{"formula": "AgCu₂In", "sg": "F4̄3m, #216", "xc": "DFT-PBE", "formation energy [eV atom⁻¹]": 0.08}
{"formula": "B1 PbSe", "xc": "MACE-MPA-0 (machine-learned potential)", "formation energy [eV atom⁻¹]": -0.58, "measured": "formation enthalpy -103 kJ/mol (cubic)"}
{"formula": "3C-SiC", "sg": "F-43m", "xc": "DFT-r2SCAN", "formation energy [eV atom⁻¹]": -0.36, "measured": "formation enthalpy -65.3 kJ/mol (cubic, beta, 298.15 K)"}
{"formula": "argutite (GeO₂)", "xc": "SevenNet-0 (machine-learned potential)", "formation energy [eV atom⁻¹]": -1.66, "measured": "formation enthalpy -138.6 kcal/mol (tetragonal, 298 K)"}